First-principles data

compound; case; theory; remark; result
bare Ir(111) surface; "Cl atom (in BCl2; bonded to B) of the adsorbed product of the step BCl3 → BCl2* + Cl*, adsorbate coverage of 0.98 per nm²"; r2SCAN+rVV10; the product may have lower forms; "bond length Cl-B 1.79 Å; height above the adsorbate-free surface's top heavy atom 3.0 Å"
bare Rh(111) surface; "Cl atom (in BCl2; bonded to B, and to Rh of the surface; one of 2 alike) of reacted BCl3 (split into BCl2 (on Rh) and Cl (on Rh)), adsorbate coverage of 1.01 per nm²"; r2SCAN+rVV10; other products may be lower; "bond length Cl-B 1.84 Å; bond length Cl-Rh (to the surface) 2.63 Å; height above the adsorbate-free surface's top heavy atom 2.6 Å"